La4N2S3 (space group Pnnm) | r2SCAN+rVV10 | volume 23 Å³/atom